r2SCAN meta-GGA predicts that Bi substituting for Pb in PbF2 (Immm) (under +1.6% of biaxial strain in the (110) plane, 1 in 8) has a calculated largest gap near EF of 4.685 eV and a calculated HOMO-LUMO energy gap ΔEHL of 0.000 eV. Experiment gives undoped PbF2 (phase not stated) a band gap of 5.8 eV (300 K). DFT (PBE) predicts that the (111) facet of NiCu3 (Pm-3m, No. 221) (6.1 Å thick film) has an E_vac − EF of 5.0 eV. SevenNet-l3i5 (machine-learned potential) gives Na2SrCdSb2 (Pmc21) an atomic volume of 30 Å^3/atom. DFT-LDA gives Mo3TaS5Te3 (Pm, No. 6) an electronic density of states near the Fermi level (within about 0.4 eV) of 0.303 states/eV per atom. PET-OMAD-S+D3(BJ) (machine-learned potential) gives Al4GaInN6 (Cm, No. 8) a heat of formation of -1.1 eV per atom. DFT-LDA predicts that the (100) surface of RuCoNiSi6 (Imm2) (3.8 Å film) has a calculated bandgap of 0.0 eV. PBE+D3(BJ) predicts that the neutral Cu interstitial in triniobium octachloride (P-3m1, No. 164) (cell size N_atoms = 44) has a maximum host-atom displacement of 0.072 angstrom. r2SCAN meta-GGA gives a neutral Nb-on-Lu antisite (site 2 of 2) in Lu2TaNbO8 (P2) (24-atom cell) a net magnetic moment of the simulation cell (spin only) of 2 Bohr magnetons and a maximum local spin moment of 1.371 Bohr magnetons.